According to PBEsol, a neutral C antisite on the N site (C_{N}) in rhombohedral Hf2Ti2C3N (space group R3m) (32-atom supercell) has a mean radial shift ⟨Δr⟩ of the defect's first neighbours (negative if inward) of -0.011 angstrom and a maximum host-atom displacement Δr_max of 0.018 angstrom. At the PBE level, the trigonal In2AlAsSb2(11-20) surface (space group P3m1) (6.7 Å slab) shows a conduction band minimum below the vacuum level of 4.5 eV. At the PET-OMAD-S (machine-learned potential) level, a (10-11) slab of rhombohedral silver (Ag) (space group R-3m) (12.3 Å slab) shows a surface energy σ of 1.0 J/m². As measured, Ag (Fm-3m) has a mean surface energy of 1.1 J/m². According to r2SCAN, a (100) slab of orthorhombic hafnium germanate (HfGeO4) (space group Cmmm) (6.6 Å slab) has a conduction band minimum below the vacuum level of 6.1 eV. At the rev-vdW-DF2 level, a 2D sheet of orthorhombic germanium monosulfide (space group Pnma) (2L) shows a cleavage energy E_cl of 0.5 J/m². At the PBEsol level, Y3AlO6 (space group Cmc21) (remark: doubtful) shows a hole effective mass (harmonic mean over directions) of 1.685 m_e. At the r2SCAN level, the orthorhombic PtNiSi2(100) surface (space group Pmn21) (5.3 Å slab) (remark: doubtful: it includes the strain energy of another functional's geometry) shows a surface energy σ of 1.7 J/m². According to PBEsol, a 2D sheet of NbWS4 has an a of 3.233 angstrom, a lattice parameter b of 5.614 angstrom and a geometric thickness (center to center of the outermost atoms) of 3.126 angstrom.